Simulation summary

crystal  space group  functional  remark  formation energy [eV per atom]
Cu2Ga2Sn intermetallic  P-3m1  r2SCAN  -  0.08
tin cadmium sulfide Sn5CdS6  C2/m  PET-OMAD-S (machine-learned potential)  -  -0.47
barium nickel titanium oxide BaNi2Ti2O7  I4/mmm  HSE06  not the ground state  -2.60
In4Al4SbAs7  R3m  AM05  doubtful: it includes the strain energy of another functional's geometry  -0.24
CuBiO2  C2/m  r2SCAN  -  -0.92
Sn3Ge8Si  P3m1  PBEsol  -  0.07
CdIn2Te2Se2  C2  LDA  -  -0.43
Li3CaRu2Ga6  R3m  PBEsol  -  -0.34
LaRh2Li4 intermetallic  I4/mmm  PBEsol  -  -0.03
ordered WS1.75Se0.25  Cm  rev-vdW-DF2  doubtful: it includes the strain energy of another functional's geometry  -0.95
Ga4GeBi2Se  I-42m  HSE06  -  -0.15
Sc4BiSb3S4  I4mm  optB88-vdW  doubtful: it includes the strain energy of another functional's geometry  -1.33